Relaxed structures from a DFT study of interstitial Cu at the Sb core of the 90° Shockley partial in GaSb (F-43m)

They can include metastable forms and reference structures, such as a clean host or a free molecule. Learned potentials proposed many of the starting structures, and made any amorphous part.

The defect in the dipole's cell (CuGa288Sb288), relaxed in r2SCAN:
577
Lattice="21.2393 -21.3152 0.0118 23.7565 21.3152 -0.032 0 0 17.3492" pbc="T T T"
Sb 22.118 -18.206 0.014
Ga 24.594 -17.307 0.012
Sb 24.482 -14.65 0.006
Sb 16.967 -14.641 0.007
Ga 19.476 -13.753 0.011
Sb 11.884 -11.117 0.017
Sb 19.441 -11.09 0.006
Ga 21.95 -10.207 0.003
Sb 21.986 -7.546 0.004
Ga 16.983 -6.652 -0.002
Ga 24.494 -6.654 -0.001
Ga 31.913 -6.714 0.003
Ga 9.311 -6.627 0.011
Sb 31.947 -4.071 -0.007
Sb 9.222 -3.959 0.015
Sb 24.618 -3.993 0.001
Ga 4.163 -3.101 0.013
Ga 19.659 -3.113 0.002
Ga 27.132 -3.097 -0.008
Sb 20.014 -0.465 0.005
Ga 22.533 0.449 -0.003
Ga 1.265 0.456 0.036
Sb 22.846 3.099 -0.007
Sb 38.339 3.067 -0.006
Sb 15.512 3.231 -0.004
Ga 33.079 3.911 0.018
Ga 25.368 4.006 -0.011
Ga 40.839 4.014 -0.013
Ga 17.989 4.052 -0.005
Sb 33.093 6.603 -0.009
Sb 18.063 6.684 -0.008
Sb 25.495 6.665 -0.011
Ga 28.016 7.55 -0.012
Ga 35.632 7.496 -0.006
Ga 20.547 7.562 -0.012
Sb 20.577 10.208 -0.016
Sb 28.062 10.215 -0.014
Ga 15.617 11.019 -0.01
Ga 23.063 11.105 -0.018
Ga 30.579 11.102 -0.01
Sb 15.598 13.646 0.005
Sb 23.033 13.76 -0.024
Sb 30.559 13.772 -0.018
Ga 25.523 14.657 -0.019
Sb 25.424 17.315 -0.026
Ga 34.449 -3.315 0.091
Sb 3.799 -0.444 0.098
Ga 8.606 0.433 0.074
Ga 14.94 0.672 0.338
Sb 34.941 -0.727 0.435
Ga 12.654 0.662 1.341
Sb 37.496 -0.69 1.817
Sb 13.231 -3.868 2.001
Sb 11.87 3.152 2.022
Sb 30.62 -11.093 2.141
Ga 13.175 -6.559 2.092
Ga 37.989 -3.284 2.091
Ga 15.857 -3.053 2.14
Ga 26.315 0.455 2.126
Ga 42.555 0.489 2.119
Sb 26.622 3.108 2.145
Ga 29.183 3.974 2.139
Ga 7.032 4.06 2.119
Ga 14.282 4.144 2.128
Sb 29.284 6.649 2.145
Ga 9.414 7.595 2.095
Sb 19.3 13.722 2.141
Ga 21.774 14.625 2.144
Sb 21.673 17.278 2.131
Ga 24.137 18.192 2.139
Sb 18.376 -18.187 2.187
Ga 20.872 -17.294 2.185
Sb 20.745 -14.641 2.178
Sb 28.185 -14.617 2.15
Ga 15.646 -13.811 2.179
Ga 23.239 -13.754 2.173
Sb 15.646 -11.119 2.169
Sb 23.199 -11.097 2.169
Ga 33.116 -10.27 2.158
Ga 10.624 -10.176 2.185
Ga 18.17 -10.215 2.178
Ga 25.689 -10.196 2.169
Sb 33.102 -7.643 2.168
Sb 10.638 -7.476 2.174
Sb 18.213 -7.541 2.184
Sb 25.72 -7.544 2.167
Ga 35.603 -6.873 2.205
Ga 20.742 -6.661 2.176
Ga 28.215 -6.66 2.158
Sb 5.466 -3.968 2.189
Sb 20.874 -3.997 2.184
Sb 28.319 -4.004 2.164
Ga 23.406 -3.095 2.172
Ga 30.819 -3.138 2.176
Ga 7.975 -3.024 2.226
Sb 31.102 -0.482 2.151
Sb 16.404 -0.435 2.238
Sb 23.749 -0.446 2.165
Ga 18.895 0.442 2.197
Ga 5.104 0.462 2.25
Sb 34.26 3.004 2.238
Sb 4.596 3.103 2.169
Sb 19.142 3.098 2.165
Ga 36.925 3.792 2.18
Ga 21.638 3.997 2.163
Sb 36.885 6.524 2.163
Sb 21.76 6.654 2.156
Sb 14.347 6.755 2.16
Ga 31.825 7.524 2.162
Ga 16.846 7.552 2.162
Ga 24.259 7.558 2.157
Sb 16.857 10.182 2.165
Sb 24.306 10.218 2.153
Sb 31.861 10.212 2.154
Ga 19.334 11.077 2.152
Ga 26.811 11.115 2.154
Sb 26.794 13.778 2.151
Ga 29.302 14.681 2.157
Sb 23.808 20.855 2.152
Sb 35.578 -4.267 2.252
Sb 7.689 -0.359 2.412
Ga 33.575 0.417 2.362
Sb 12.668 -0.384 3.869
Ga 12.079 -2.981 4.222
Cu 36.906 -0.295 4.192
Ga 10.671 4.108 4.221
Sb 10.653 6.738 4.248
Ga 24.606 -17.299 4.35
Sb 16.965 -14.65 4.347
Sb 24.482 -14.648 4.341
Ga 19.477 -13.76 4.347
Ga 26.96 -13.753 4.334
Sb 11.879 -11.126 4.348
Sb 19.445 -11.1 4.341
Sb 26.913 -11.104 4.333
Ga 14.386 -10.175 4.327
Ga 21.953 -10.212 4.339
Ga 29.395 -10.222 4.317
Sb 21.994 -7.553 4.338
Sb 29.399 -7.583 4.329
Sb 14.409 -7.478 4.3
Ga 31.889 -6.755 4.337
Ga 16.954 -6.618 4.349
Ga 24.498 -6.649 4.336
Sb 39.223 -4.067 4.298
Sb 24.629 -3.993 4.337
Ga 4.128 -3.117 4.346
Ga 19.618 -3.093 4.344
Ga 27.14 -3.091 4.338
Sb 3.777 -0.456 4.348
Sb 41.474 -0.5 4.317
Sb 27.454 -0.441 4.338
Ga 1.271 0.463 4.33
Ga 29.978 0.467 4.348
Sb 15.432 3.098 4.271
Sb 22.859 3.101 4.326
Sb 30.398 3.103 4.341
Sb 8.203 3.227 4.322
Ga 17.919 3.978 4.327
Ga 25.384 4.005 4.318
Ga 40.835 4.012 4.328
Sb 18.035 6.632 4.33
Sb 25.51 6.669 4.318
Ga 20.524 7.527 4.324
Ga 35.615 7.484 4.325
Ga 13.127 7.602 4.327
Ga 28.033 7.562 4.315
Sb 13.12 10.224 4.327
Sb 20.563 10.179 4.318
Sb 28.087 10.236 4.316
Ga 15.627 11.026 4.342
Ga 23.05 11.086 4.322
Ga 30.61 11.143 4.322
Sb 23.02 13.743 4.317
Sb 30.624 13.832 4.318
Ga 18.063 14.601 4.309
Ga 25.509 14.639 4.317
Sb 25.399 17.296 4.312
Ga 20.438 18.143 4.312
Sb 22.129 -18.201 4.352
Ga 9.393 -6.509 4.351
Sb 31.924 -4.123 4.351
Sb 17.045 -3.944 4.359
Sb 9.419 -3.796 4.354
Ga 34.395 -3.318 4.414
Sb 19.976 -0.445 4.416
Ga 15.151 0.426 4.388
Ga 22.522 0.449 4.352
Sb 38.337 3.035 4.363
Ga 32.987 3.949 4.388
Sb 33.064 6.626 4.353
Sb 15.613 13.648 4.362
Sb 34.515 -0.703 4.532
Ga 39.058 0.448 4.557
Ga 8.798 0.662 4.683
Ga 11.078 0.651 5.692
Sb 11.821 3.142 6.369
Ga 9.426 7.58 6.435
Sb 18.374 -18.209 6.523
Ga 20.867 -17.303 6.524
Sb 20.743 -14.646 6.518
Sb 28.185 -14.608 6.517
Ga 15.638 -13.81 6.509
Ga 23.239 -13.758 6.513
Sb 15.643 -11.121 6.491
Sb 23.197 -11.099 6.509
Sb 30.63 -11.098 6.478
Ga 10.62 -10.182 6.515
Ga 18.168 -10.227 6.505
Ga 25.688 -10.196 6.499
Ga 33.116 -10.242 6.503
Sb 18.216 -7.557 6.499
Sb 33.113 -7.617 6.508
Sb 10.635 -7.483 6.516
Sb 25.718 -7.542 6.505
Ga 35.607 -6.813 6.536
Ga 20.741 -6.672 6.502
Ga 28.215 -6.653 6.5
Ga 13.168 -6.564 6.488
Sb 5.439 -4.002 6.504
Sb 20.871 -4.011 6.497
Sb 28.32 -3.999 6.513
Sb 13.218 -3.87 6.476
Ga 38.05 -3.217 6.501
Ga 7.936 -3.052 6.502
Ga 23.398 -3.107 6.499
Ga 30.821 -3.119 6.52
Sb 23.727 -0.456 6.504
Sb 31.134 -0.471 6.548
Ga 26.23 0.475 6.487
Ga 42.622 0.466 6.503
Sb 4.595 3.117 6.51
Sb 19.119 3.084 6.499
Sb 26.596 3.119 6.5
Ga 36.901 3.823 6.517
Ga 14.305 4.005 6.457
Ga 21.629 3.981 6.492
Ga 29.143 4.013 6.504
Ga 7.042 4.071 6.517
Sb 36.874 6.541 6.495
Sb 21.756 6.643 6.492
Sb 14.329 6.655 6.476
Sb 29.266 6.676 6.498
Ga 16.818 7.521 6.498
Ga 24.259 7.542 6.489
Ga 31.805 7.544 6.517
Sb 16.846 10.161 6.512
Sb 24.303 10.203 6.488
Sb 31.853 10.225 6.5
Ga 19.328 11.061 6.484
Ga 26.808 11.095 6.487
Sb 19.302 13.708 6.475
Sb 26.782 13.758 6.483
Ga 21.776 14.622 6.49
Ga 29.288 14.652 6.482
Sb 21.682 17.277 6.489
Ga 24.15 18.197 6.488
Sb 23.895 20.867 6.504
Sb 35.618 -4.199 6.566
Ga 15.81 -3.014 6.551
Sb 37.545 -0.638 6.63
Sb 7.349 -0.435 6.608
Ga 18.668 0.443 6.578
Ga 4.872 0.456 6.555
Sb 34.255 3.002 6.557
Sb 16.066 -0.353 6.733
Ga 33.688 0.378 6.776
Sb 11.073 -0.414 8.2
Ga 11.721 -3.01 8.548
Ga 29.41 -10.203 8.647
Sb 14.44 -7.531 8.634
Sb 41.414 -0.487 8.636
Ga 38.941 0.449 8.587
Ga 29.87 0.471 8.636
Ga 10.687 4.089 8.555
Sb 10.645 6.717 8.603
Ga 13.13 7.559 8.639
Sb 13.123 10.187 8.642
Sb 22.128 -18.206 8.695
Ga 24.602 -17.304 8.689
Sb 16.957 -14.651 8.679
Sb 24.488 -14.647 8.681
Ga 19.468 -13.757 8.682
Ga 26.954 -13.712 8.673
Sb 11.872 -11.122 8.686
Sb 19.434 -11.096 8.68
Sb 26.919 -11.071 8.67
Ga 14.392 -10.212 8.662
Ga 21.944 -10.211 8.676
Sb 21.977 -7.552 8.678
Sb 29.428 -7.559 8.662
Ga 16.976 -6.658 8.67
Ga 24.483 -6.658 8.673
Ga 31.921 -6.707 8.674
Ga 9.309 -6.626 8.685
Sb 31.981 -4.064 8.685
Sb 39.235 -4.139 8.662
Sb 9.221 -3.959 8.689
Sb 17.1 -3.994 8.665
Sb 24.597 -4 8.676
Ga 34.475 -3.258 8.749
Ga 4.166 -3.105 8.691
Ga 19.65 -3.117 8.671
Ga 27.102 -3.095 8.669
Sb 20 -0.469 8.671
Sb 27.369 -0.441 8.673
Ga 1.297 0.458 8.739
Ga 22.512 0.451 8.658
Sb 38.32 3.047 8.666
Sb 8.267 3.11 8.656
Sb 22.843 3.099 8.668
Sb 30.379 3.097 8.675
Sb 15.515 3.23 8.668
Ga 32.983 3.928 8.715
Ga 17.994 4.048 8.667
Ga 25.365 4.007 8.671
Ga 40.822 4.007 8.654
Sb 33.057 6.614 8.691
Sb 18.067 6.681 8.667
Sb 25.495 6.665 8.667
Ga 35.601 7.49 8.66
Ga 20.55 7.561 8.66
Ga 28.015 7.552 8.673
Sb 20.577 10.208 8.659
Sb 28.061 10.216 8.665
Ga 15.612 11.041 8.679
Ga 23.067 11.099 8.659
Ga 30.579 11.098 8.674
Sb 15.588 13.673 8.705
Sb 23.036 13.753 8.658
Sb 30.559 13.768 8.661
Ga 18.067 14.546 8.654
Ga 25.527 14.65 8.656
Sb 25.428 17.308 8.654
Ga 20.419 18.16 8.652
Sb 3.82 -0.446 8.786
Ga 8.605 0.432 8.751
Sb 34.906 -0.661 8.97
Ga 14.946 0.67 9.008
Ga 12.658 0.661 10.012
Sb 37.598 -0.593 10.592
Sb 13.23 -3.868 10.674
Sb 11.872 3.152 10.696
Sb 18.373 -18.204 10.846
Sb 20.742 -14.645 10.847
Sb 28.19 -14.615 10.824
Ga 15.638 -13.813 10.85
Ga 23.235 -13.757 10.844
Sb 15.642 -11.122 10.84
Sb 23.195 -11.101 10.841
Sb 30.631 -11.088 10.811
Ga 33.133 -10.274 10.822
Ga 25.685 -10.202 10.841
Sb 25.711 -7.55 10.839
Sb 33.127 -7.649 10.823
Sb 10.637 -7.475 10.847
Ga 20.732 -6.666 10.849
Ga 28.207 -6.669 10.828
Ga 13.174 -6.559 10.764
Sb 28.3 -4.015 10.828
Ga 38.026 -3.193 10.805
Ga 15.856 -3.053 10.814
Ga 23.379 -3.1 10.845
Ga 30.793 -3.139 10.839
Sb 31.045 -0.484 10.776
Ga 26.177 0.474 10.84
Ga 42.542 0.464 10.819
Sb 4.6 3.104 10.847
Sb 19.143 3.093 10.839
Sb 26.597 3.113 10.845
Ga 36.899 3.824 10.834
Ga 21.637 3.995 10.84
Ga 7.036 4.061 10.795
Ga 14.285 4.143 10.801
Sb 36.87 6.542 10.821
Sb 21.761 6.651 10.831
Sb 29.272 6.661 10.846
Sb 14.349 6.754 10.834
Ga 9.419 7.598 10.768
Ga 16.847 7.551 10.836
Ga 24.259 7.557 10.836
Sb 16.858 10.181 10.84
Sb 24.307 10.217 10.832
Sb 31.86 10.207 10.846
Ga 19.338 11.07 10.834
Ga 26.811 11.116 10.833
Sb 19.305 13.713 10.833
Sb 26.795 13.779 10.83
Ga 21.775 14.628 10.823
Ga 29.304 14.681 10.835
Sb 21.674 17.281 10.819
Ga 24.14 18.19 10.818
Sb 23.805 20.85 10.833
Ga 20.864 -17.298 10.854
Ga 10.62 -10.176 10.858
Ga 18.165 -10.219 10.851
Sb 18.205 -7.544 10.857
Ga 35.601 -6.778 10.901
Sb 5.469 -3.968 10.868
Sb 20.855 -4.003 10.858
Ga 7.977 -3.025 10.903
Sb 16.405 -0.436 10.913
Sb 23.657 -0.445 10.861
Ga 18.896 0.438 10.873
Ga 5.111 0.463 10.937
Sb 34.255 2.966 10.888
Ga 29.161 3.993 10.858
Ga 31.82 7.516 10.872
Sb 35.582 -4.145 10.955
Ga 33.572 0.349 11.043
Sb 7.694 -0.359 11.093
Sb 12.67 -0.383 12.543
Ga 38.732 0.425 12.821
Ga 12.082 -2.981 12.898
Sb 41.297 -0.467 12.938
Ga 29.886 0.428 12.94
Sb 15.431 3.098 12.948
Ga 10.673 4.109 12.895
Sb 10.654 6.739 12.922
Sb 22.12 -18.204 13.023
Ga 24.598 -17.304 13.023
Sb 16.964 -14.66 13.012
Sb 24.475 -14.654 13.014
Ga 19.472 -13.766 13.015
Ga 26.954 -13.765 13.007
Sb 11.878 -11.12 13.02
Sb 19.441 -11.104 13.013
Sb 26.903 -11.119 13.004
Ga 14.388 -10.171 12.998
Ga 21.949 -10.218 13.01
Ga 29.387 -10.249 12.987
Sb 21.986 -7.559 13.01
Sb 29.381 -7.617 12.994
Sb 14.408 -7.476 12.973
Ga 31.881 -6.841 12.988
Ga 24.488 -6.658 13.006
Ga 16.953 -6.617 13.024
Ga 9.395 -6.509 13.028
Sb 31.882 -4.226 12.979
Sb 39.223 -4.063 12.994
Sb 24.606 -4.002 13.004
Sb 17.041 -3.944 13.036
Sb 9.422 -3.797 13.031
Ga 4.129 -3.113 13.022
Ga 19.613 -3.094 13.025
Ga 27.11 -3.104 12.994
Sb 3.767 -0.454 13.029
Sb 27.38 -0.451 12.992
Ga 1.254 0.459 13.014
Sb 22.848 3.103 13.013
Sb 30.42 3.056 13.022
Sb 38.317 3.067 12.98
Sb 8.205 3.228 12.997
Ga 17.919 3.972 13.001
Ga 25.37 4.014 13.01
Ga 40.827 3.995 12.976
Sb 18.036 6.625 13.001
Sb 33.084 6.572 13.048
Sb 25.505 6.676 13.004
Ga 20.525 7.52 13
Ga 35.618 7.493 12.996
Ga 13.129 7.601 13.002
Ga 28.025 7.575 13.005
Sb 13.12 10.223 13.002
Sb 20.567 10.171 12.996
Sb 28.085 10.245 13
Ga 15.624 11.033 13.01
Ga 23.05 11.088 12.999
Ga 30.609 11.15 13.003
Sb 15.609 13.659 13.028
Sb 23.021 13.746 12.994
Sb 30.625 13.836 12.997
Ga 18.059 14.603 12.994
Ga 25.51 14.642 12.993
Sb 25.401 17.299 12.99
Ga 20.424 18.195 12.977
Ga 34.304 -3.295 13.127
Sb 19.954 -0.445 13.108
Ga 15.153 0.425 13.065
Ga 22.489 0.454 13.06
Ga 33.053 3.865 13.079
Ga 8.802 0.664 13.36
Sb 33.814 -0.697 13.562
Ga 11.081 0.652 14.368
Sb 31.21 -0.659 14.944
Sb 11.821 3.143 15.044
Ga 30.756 -3.256 15.131
Ga 37.97 -3.165 15.143
Sb 37.719 -0.494 15.051
Ga 42.511 0.452 15.129
Ga 14.304 4.008 15.134
Ga 9.425 7.579 15.111
Sb 19.307 13.699 15.144
Sb 18.355 -18.21 15.187
Ga 20.851 -17.31 15.192
Sb 20.733 -14.653 15.189
Sb 28.184 -14.609 15.192
Ga 15.695 -13.754 15.178
Ga 23.23 -13.768 15.186
Sb 15.67 -11.081 15.164
Sb 23.186 -11.11 15.183
Sb 30.629 -11.1 15.153
Ga 10.625 -10.185 15.192
Ga 18.19 -10.203 15.179
Ga 25.677 -10.216 15.171
Ga 33.118 -10.247 15.182
Sb 25.699 -7.565 15.175
Sb 33.111 -7.622 15.185
Sb 10.638 -7.485 15.193
Sb 18.228 -7.54 15.175
Ga 35.607 -6.813 15.203
Ga 20.752 -6.662 15.178
Ga 28.194 -6.7 15.167
Ga 13.171 -6.564 15.164
Sb 35.576 -4.189 15.235
Sb 28.262 -4.055 15.167
Sb 5.44 -3.997 15.179
Sb 20.878 -4.004 15.176
Sb 13.219 -3.87 15.152
Ga 7.937 -3.051 15.178
Ga 23.405 -3.103 15.177
Ga 15.81 -3.014 15.229
Sb 23.742 -0.454 15.193
Ga 4.871 0.457 15.229
Ga 26.25 0.474 15.176
Sb 34.51 3.04 15.248
Sb 4.592 3.118 15.183
Sb 19.113 3.084 15.179
Sb 26.61 3.119 15.175
Ga 21.621 3.982 15.174
Ga 29.165 4 15.162
Ga 37.027 3.973 15.173
Ga 7.04 4.071 15.192
Sb 21.752 6.642 15.172
Sb 36.943 6.643 15.164
Sb 14.327 6.658 15.153
Sb 29.276 6.667 15.171
Ga 16.818 7.515 15.166
Ga 24.252 7.548 15.169
Ga 31.817 7.535 15.184
Sb 16.848 10.153 15.173
Sb 24.302 10.207 15.166
Sb 31.859 10.219 15.172
Ga 19.329 11.053 15.157
Ga 26.804 11.103 15.166
Sb 26.782 13.764 15.16
Ga 21.771 14.639 15.158
Ga 29.287 14.659 15.157
Sb 21.671 17.298 15.151
Ga 24.142 18.206 15.157
Sb 23.82 20.868 15.158
Sb 7.349 -0.433 15.282
Ga 18.659 0.444 15.269
Sb 16.06 -0.353 15.416
Ga 35.257 0.457 15.428
Sb 11.074 -0.414 16.875
Ga 11.721 -3.01 17.224
Ga 30.131 0.449 17.24
Ga 38.886 0.451 17.217
Ga 10.685 4.089 17.23
Ga 26.949 -13.717 17.348
Sb 26.914 -11.076 17.345
Ga 14.403 -10.204 17.339
Ga 29.406 -10.209 17.323
Sb 29.42 -7.566 17.337
Sb 14.446 -7.524 17.311
Sb 39.221 -4.118 17.279
Sb 17.108 -3.99 17.343
Sb 27.545 -0.454 17.275
Sb 41.369 -0.477 17.324
Sb 8.265 3.111 17.33
Sb 30.469 3.094 17.302
Sb 10.642 6.717 17.279
Ga 13.127 7.563 17.318
Sb 13.118 10.192 17.326
Ga 18.063 14.558 17.304
Ga 20.41 18.171 17.319
